Simulation summary

Q: What does SCAN+rVV10 give for the As1 Cs1 H2(010) surface in Cm (5.9 Å thick layer)?
A: The ionization potential (IP) is 3.5 eV.

Task: estimate the WC result for a 2D slab of As2 S2 Se1.
Answer: ionization potential (IP) 5.4 eV

Q: What does GGA-PBEsol give for the Bi2 Cs2 Pd1(010) surface in Cmcm (15.1 Å thick layer)?
A: The ionization potential (IP) is 2.5 eV.

Task: estimate the LDA result for the Hg2 Te5 Zn3(100) surface in I-4m2 (4.4 Å thick layer).
Answer: ionization potential (IP) 5.2 eV

Task: estimate the GGA-PBEsol result for the Cu1 Li5 O4(100) surface in P-1 (13.2 Å thick layer).
Answer: ionization potential (IP) 4.3 eV

Q: What does LDA give for the (010) surface of MgCdZnS3 in Imm2 (7.9 Å film)?
A: The ionization potential (IP) is 6.4 eV.

Task: estimate the HSE result for a 2D slab of CoBr2 (cobalt(II) bromide) in P-3m1 (4L).
Answer: ionization potential (IP) 7.4 eV

Task: estimate the GGA-PBEsol result for the (100) surface of Pb3Sn2SeTe4 in Imm2 (4.5 Å film).
Answer: ionization potential (IP) 4.4 eV